{"compound": "HfFeNiSi₂ (hafnium iron nickel silicide)", "space_group": "No. 119", "system": "(100) surface, film thickness 7.4 Å", "method": "HISS", "net magnetization [μ_B/atom]": 0.5}
{"compound": "HfMoSn₂Se₈ (hafnium molybdenum tin selenide)", "space_group": "No. 12", "system": "two-dimensional structure, 1 monolayer", "method": "rVV10", "remark": "not the ground state", "net magnetization [μ_B/atom]": 0.1}
{"compound": "HfZrVTe₆ (hafnium zirconium vanadium telluride)", "space_group": "No. 146", "method": "HISS", "net magnetization [μ_B/atom]": 0.2}
{"compound": "Pt₅Ni intermetallic", "system": "slab model of the (010) surface, thickness of about 12 Å, with substitution of the outermost Pt by Cu", "method": "DFT (r2SCAN)", "net magnetization [μ_B/atom]": 0.3}
{"compound": "ZrMn₂B₂ (zirconium manganese boride)", "space_group": "No. 139", "system": "(100) surface, film thickness 10.1 Å", "method": "HISS", "net magnetization [μ_B/atom]": 1.4}
{"compound": "Fe₅Pt intermetallic", "space_group": "No. 166", "system": "(112̄0) surface, film thickness 5.8 Å", "method": "hybrid DFT (HSE06)", "remark": "not the ground state", "net magnetization [μ_B/atom]": 2.8}
{"compound": "Ni₇Zn₃ intermetallic", "space_group": "No. 12", "system": "(010) surface, film thickness 7.2 Å", "method": "DFT (r2SCAN)", "net magnetization [μ_B/atom]": 0.3}
{"compound": "CoPdNi₂ intermetallic", "space_group": "No. 187", "system": "(112̄0) surface, film thickness 5.1 Å", "method": "DFT (r2SCAN)", "net magnetization [μ_B/atom]": 0.9}
{"compound": "CrAu₈Ag₂ intermetallic", "space_group": "No. 2", "system": "(001) surface, film thickness 22.7 Å", "method": "DFT (r2SCAN)", "remark": "not the ground state", "net magnetization [μ_B/atom]": 0.4}
{"compound": "Cu₄GeNi₂O₁₀Si", "space_group": "No. 8", "method": "hybrid DFT (HSE06)", "net magnetization [μ_B/atom]": 0.4}
{"compound": "Eu2RuH6", "space_group": "Fm-3m", "system": "(110) surface, 5.2 Å film", "method": "EV93", "net magnetization [μ_B/atom]": 1.6}